DFT results

Calculations on the reaction HfCl4 → HfCl3* + Cl* on aminated m-HfO2(001) slab carrying bridge-bonded NH2 (3.8 nm⁻²) and bridge-bonded OH (3.8 nm⁻²) (surface cell area 1.06 nm², p = 10 Pa) with transition-state theory on optB88-vdW//r2SCAN+rVV10 (remark: r2SCAN+rVV10 missed its lab check on sticking probabilities; a lower path may exist; the product can fall back, so it assumes a further step that takes 1 s; the slab has a lower form; with estimated vibrations) yield a log10 of the net rate per site in s⁻¹, ignoring competing reactions (150 °C) of -6.4, a log10 of the net rate per site in s⁻¹, ignoring competing reactions (250 °C) of -4.9, a log10 of the net rate per site in s⁻¹, ignoring competing reactions (350 °C) of -4.2 and a log10 of the net rate per site in s⁻¹, ignoring competing reactions (450 °C) of -3.7.
Calculations on the reaction Ru(tmm)(CO)3 → Ru(tmm)(CO)2* + CO (Ru(tmm)(CO)3 = tricarbonyl(trimethylenemethane)ruthenium) at a full inhibitor layer of (dimethylamino)dimethyl(octyl)silane (bound by SiMe2(nOct)(NMe2) + H* → SiC10H23* + C2H7N; 2.8 per nm²), less one molecule per cell, on amorphous SiO2 with 4.1×10¹⁴ OH/cm² (surface cell area 1.45 nm², p = 10 Pa) with transition-state theory on HSE06-D3(BJ)//r2SCAN+rVV10 (remark: not checked against measurements; an unconfirmed saddle; one patch of a glass that a learned potential made; the reference layer relaxed to a lower form; the separated products may be too high; the slab has a lower form; with estimated vibrations) yield a log10 of the net rate per site in s⁻¹, ignoring competing reactions (150 °C) of -17.0, a log10 of the net rate per site in s⁻¹, ignoring competing reactions (250 °C) of -14.1 and a log10 of the net rate per site in s⁻¹, ignoring competing reactions (350 °C) of -12.1.
Calculations on the reaction [C6H6N]* + Co(CO)3(NO) → [C6H6N]Co(CO)2(NO)* + CO at a full inhibitor layer of aniline (bound by aniline → C6H6N* + ½ H2; 4.5 per nm²) on bare TiN(100) slab (surface cell area 1.78 nm², p = 10 Pa) with transition-state theory on optB88-vdW//r2SCAN+rVV10 (remark: not checked against measurements; a higher saddle may lie on the way; no saddle was found; the products lie above the transition state; with estimated vibrations) yield a log10 of the net rate per site in s⁻¹, ignoring competing reactions (150 °C) of -26.1, a log10 of the net rate per site in s⁻¹, ignoring competing reactions (250 °C) of -21.5 and a log10 of the net rate per site in s⁻¹, ignoring competing reactions (350 °C) of -18.3.
With transition-state theory on r2SCAN+rVV10, we obtain for the reaction AlEt3 → AlEt2* + Et* (AlEt3 = triethylaluminium) at a full inhibitor layer of aniline (bound by aniline → C6H6N* + ½ H2; 5.4 per nm²) on Cu (111), bare (surface cell area 1.48 nm², p = 10 Pa) (remark: not checked against measurements; a structure isn't fully relaxed; a surface atom is drawn up, over an unknown barrier; an inhibitor lifts off the surface, over an unknown barrier; from a constrained structure, not a true saddle; includes a rearrangement of the surface; the final products' energy is unknown; the inhibitors move aside, over an unknown barrier; with estimated vibrations) a log10 of the net rate per site in s⁻¹, ignoring competing reactions (150 °C) of -48.9, a log10 of the net rate per site in s⁻¹, ignoring competing reactions (250 °C) of -39.9 and a log10 of the net rate per site in s⁻¹, ignoring competing reactions (350 °C) of -33.8.